formula	case	method	remark	result
pristine TiN (100) facet	surface Ti atom (bonded to 5 N and H, and to Si of the adsorbate; 0.1 Å below the adsorbate-free surface's top heavy atom) beside the adsorbed product of the step SiH3(NiPr2) → SiH3* + NiPr2*, θ = 0.86 nm⁻²	PBEsol ΔSCF on r2SCAN+rVV10 geometries	its lab check passed, but had no case like this; its calibration, in a metal, may not carry over; the product may have lower forms	Ti 2p3/2 binding energy (referenced to the Fermi level, calibrated to one measured line) 454.85 eV
bare, unpassivated (001) surface of the C54 polymorph of TiSi2	surface Ti atom (bonded to 8 Si, and to Cl of the adsorbate; 0.1 Å above the adsorbate-free surface's top heavy atom; one of 2 alike) beside reacted PCl3 (split into P (on Si and Ti) and 3 × Cl (on Ti)), θ = 0.64 nm⁻²	PBEsol ΔSCF on r2SCAN+rVV10 geometries	its lab check passed, but had no case like this; the thin slab distorts; the surface is metastable, as it has a lower form; its calibration, in a metal, may not carry over; other products may be lower	Ti 2p3/2 binding energy (referenced to the Fermi level, calibrated to one measured line) 454.17 eV
hydroxylated anatase TiO2(001), with 4.7 terminal OH per nm²	Ti atom (in F3Ti; bonded to 3 F, and to 2 O of the surface) of the adsorbed product of the step O-H* + TiF4 → O-TiF3* + HF, coverage 0.78 per nm²	HSE06 ΔSCF on r2SCAN+rVV10 geometries	its lab check passed, but had no case like this; the real surface's full reconstruction is left out; its calibration, in a metal, may not carry over; the product may have lower forms; less sure, as electrons probably drifted into a level that the hole pulls down; less sure for a transition metal in a compound	Ti 2p3/2 BE (vs. E_vac of the adsorbate-free surface, one-point calibration to experiment) 464.44 eV